HCl-modified H-Si(111) (originally one H on each top Si, 2.6 HCl/nm² added), recoil ejection of H from the surface, H atom 0.70 Å below the topmost atom, with 1 H-Si bond to the surface, 3.776 eV recoil along the outward surface normal, 1.15 nm² cell, 0 K, single trajectory / r²SCAN molecular dynamics / normal kinetic energy of the H atom at 2.12 fs: 2.62 eV / normal kinetic energy of the H atom at 4.94 fs: 1.15 eV / normal kinetic energy of the H atom at 9.27 fs: 0.50 eV / normal kinetic energy of the H atom at 15.63 fs: 0.24 eV